Calculated properties

* step CH3CH2OH* + F* → CH3CH2O* + HF* on Ru(0001) with a preadsorbed F coverage of 11.8 nm⁻², 1.02 nm² of surface per periodic cell: RPBE//rev-vdW-DF2 (remark: an adsorbed state may be short-lived) reverse reaction barrier with respect to separately adsorbed products 1.04 eV